Calculated properties

According to r2SCAN+D3(BJ)-ATM, CaZn₂Si₂ (I4/mmm, no. 139) has a density of electronic states g(E) within roughly 0.2 eV on either side of the Fermi level of 0.170 states/eV per atom.

At the WC level, a (11-20) film of Ba2AgSi (about 9 Å thick (on the ordered crystal's own axes), with Au for the outermost Ag) shows a density of electronic states g(E) within roughly 0.2 eV on either side of the Fermi level of 0.747 states/eV per atom.